First-principles data

We ran r²SCAN shifted to the HSE06 gap on PtAgPS2 (No. 36) and found that its long-wavelength refractive index is 3.57, its ion-clamped dielectric constant is 12.7, its RI at 589 nm is 3.91, its static electronic birefringence is 0.054, its Δn(589 nm) is 0.727 and its direct absorption edge (α = 1 μm⁻¹) is 1.35 eV. When C20H20F6O4PS12 (P-1) is calculated with r²SCAN+rVV10, the wavelength of the reflectance dip is 660 nm and the reflectance at the dip is 8 %.